harmonic transition-state theory on optB88-vdW//rev-vdW-DF2 gives the reaction SiI* → I* + Si* on Si-terminated hexagonal MoSi2(10-11) (remark: the same calculation in rev-vdW-DF2 missed its lab check on barriers; the surface itself rearranges; the barrier may be too low, as DFT didn't follow the whole path) a log10(k_rev/s⁻¹) at 300 °C, per site at unit coverages of 6.4.
harmonic transition-state theory on rev-vdW-DF2 predicts that the reaction CoCp2* → Co(cyclo[CCHCHCHCH])(Cp)* + H* on Al/Co-terminated CoAl(110) (remark: this method missed its lab check on barriers) has a log10(k_rev/s⁻¹) at 300 °C, per site at unit coverages of -3.4 and a log10 of the reactive uptake coefficient per gas-surface collision at T = 300 °C of 0.0.